Calculated properties

1. the aqueous cleavage of the Zr-O bond of ZrF3-OZr(OH)3 (a cluster model of ZrO2) by H2O2 (keeping its O-O bond), 3 further explicit waters, etchant at 1 mol/L, an alternative to the lowest path found, a path on which the metal first binds the new group: LC-ωPBE-D3(BJ)/SMD//B3LYP-D4 (remark: this method missed its lab check; the metal has fewer neighbors than in many solids, so may react far more easily than its film; the metal may hold too few waters; ωB97M-V's barriers on metals are below measured ones; forms with a further bridge, which can be much lower, were left out) Gibbs energy barrier at 25 °C (largest rise from the reactants or any minimum reached first) 57.3 kJ/mol
2. a-HfO2 on a-InGaZnO4, O atom (bonded to 2 Ga at 1.86 to 1.91 Å, 1 Zn at 1.93 Å and 1 In at 2.27 Å; 4.5 Å from the defect's centre; 4.8 Å into the amorphous InGaZnO4 from the interface) at an O vacancy with added 2 H (charge +2; 5.1 Å into the amorphous InGaZnO4 from the interface) in a stack: HSE06 hybrid DFT (remark: one small model of the interface; includes a wider rearrangement of the stack; the passivant doesn't stay bonded at the defect) intrinsic-atomic-orbital (IAO) charge of O (ground state) -0.92 e
3. amorphous SiO2 with 4.1 OH per nm², reaction (O)2Zr(C5H5)(NMe2)* + H2O → (O)2Zr(C5H5)(OH)* + HNMe2 (co-reactant's ligand exchange; following O-H* + ZrCp(NMe2)3 → O-Zr(C5H5)(NMe2)2* + HNMe2 and then O-H* + O-Zr(C5H5)(NMe2)2* → (O)2Zr(C5H5)(NMe2)* + HNMe2; the grafted Zr is bonded to two O of the surface), 1.45 nm² cell: HSE06-D3(BJ)//r2SCAN+rVV10 with a ωB97M-V cluster correction (remark: r2SCAN+rVV10 missed its lab check on barriers; a higher saddle may lie on the way; one patch of a glass that a learned potential made; the reference surface relaxed to a lower form) activation barrier (from the adsorbed state) 0.60 eV, transition-state energy (relative to the separated reactants) -0.04 eV, reverse barrier (from the adsorbed products) 1.08 eV, overall barrier (largest rise from any state to a later one, desorption included) 0.74 eV
4. β-Si3N4 (space group P63/m), Nb on Si's site, charge -1, spin 1, about Cs symmetry, nucleus: N with 2 Si at 1.66 to 1.67 Å and 1 Nb at 2.02 Å, 2.02 Å from the atom with the most spin, mean of 2 alike: HSE06 hybrid DFT net p spin on the atom (in its PAW sphere) 0.016 electrons
5. am-InGaZnO4, H atom (neighbours Zn at 1.61 Å (which has 2 O), Zn at 2.00 Å (4 O); nearest O at 2.47 and 2.80 Å) at an O vacancy with one H 2.2 Å away (charge -1; as H on metal; the missing O was bonded to 1 Ga and 2 Zn; the metals nearest to the vacant site are Zn at 1.6 Å, Ga at 1.7 Å, Zn at 1.7 Å, Zn at 2.7 Å and Zn at 3.3 Å): r2SCAN meta-GGA (remark: such values missed their lab check, which had only other elements; a learned potential made the glass; it may ionize in a larger cell; metals trap two of the electrons, and in HSE06 such forms are almost never as stable as charge +1) quadrupole coupling C_Q of ²H 0.067 MHz, field-gradient asymmetry η 0.07
6. orthorhombic (Pca2_1) HfO2(111) ferroelectric capacitor with Ru(0001) electrodes at zero bias, 6 cation planes thick, hcp Ru strained to fit the film, abrupt single-domain model, polarization counted from cubic fluorite, polarized from bottom to top, with one O vacancy just under cation plane 3 from the bottom (by its place in the cubic fluorite), on a site that is threefold in the bulk, one per 45 Å², neutral cell: PBEsol with a finer k-mesh on r2SCAN+rVV10 geometries (remark: not checked against measurements) vacancy formation energy (relative to O2 at 0 K, uncorrected) 6.28 eV
7. zero-bias junction of w-Al0.67Sc0.33N(0001) with Ti-terminated TiN(111) on both sides, 8 cation planes thick, ordered alloy with zigzag chains of the rarer cation, rock-salt TiN strained to fit the film, single domain, with Mg in place of all the outermost cations at its top interface, polarized toward the top interface: PBEsol on r2SCAN+rVV10 geometries (remark: not checked against measurements; the electrode is strained by up to 5.6%; an interface reacted) out-of-plane electric field in the film (negative if it opposes the polarization) 3.1 MV/cm
8. monoclinic HfO2 (space group P21/c), La on Hf's site next to Ta on Hf's site, charge -1, spin 1/2, about C1 symmetry, nucleus: Hf with 7 O at 2.04 to 2.24 Å, 3.5 Å from the atom with the most spin: HSE06 hybrid DFT (remark: hardly checked against measurements for such a metal; the isotropic part lacks core polarization) isotropic ¹⁷⁷Hf hyperfine coupling a 5.83 MHz, axial ¹⁷⁷Hf hyperfine coupling b (A∥ = a + 2b) -0.23 MHz
9. 2H-AlN, defect pair of Ge on the Al site and Ge on the Al site, charge -1, spin 1/2, about Cs symmetry, nucleus: Al with 4 N at 1.87 to 1.89 Å, 3.24 Å from the atom with the most spin, mean of 2 alike: r2SCAN on HSE06 geometries (remark: this charge is never the stable one) quadrupole coupling eQVzz/h of ²⁷Al 1.66 MHz, net spin on the atom (in its Voronoi cell) 0.012 electrons
10. a-InGaZnO (In:Ga:Zn = 2:1:2), Ga atom (bonded to 5 O at 1.88 to 2.02 Å), quenched sample no. 6, free of defects: HSE06 on r2SCAN geometries (remark: such values missed their lab check; a learned potential made the glass) quadrupole coupling C_Q of ⁷¹Ga 28.5 MHz
11. c-BP, Li on the B site: r2SCAN meta-GGA (remark: the spin is unsure) unpaired electrons (charge +1) 1, unpaired electrons (charge -1) 1, unpaired electrons (charge -2) 0.0, local moment on the Li atom (charge +1, in its PAW sphere) 0.02 μB, local moment on the Li atom (charge -1, in its PAW sphere) 0.06 μB
12. monoclinic Ga2O3, defect pair of Ca on the Ga site and Sn on the Ga site, charge +1, spin 1/2, on the Ga site with 6 O at a mean 2.00 Å and the Ga site with 6 O at a mean 2.00 Å, about C1 symmetry, nucleus: Ca with 6 O at 2.12 to 2.32 Å, part of the defect, 2.3 Å from the atom with the most spin: DD-PBE0 on HSE06 geometries quadrupole coupling eQVzz/h of ⁴³Ca -4.16 MHz, net spin on the atom (in its Voronoi cell) -0.001 electrons